DFT results

Compound, Symmetry, Case, Functional, Result
hexagonal MnTi3O8, P63mc, "tin incorporated on the titanium sublattice, 1-in-6 replacement", PBE+U, net magnetic moment of the simulation cell (spin only) 6 μ_B; maximum site-projected spin moment 3.162 μ_B
orthorhombic NiCoRu2, Pmmm, "(1 1 0)-oriented surface, t_film = 4.2 Å", GGA-PBEsol, workfunction 5.2 eV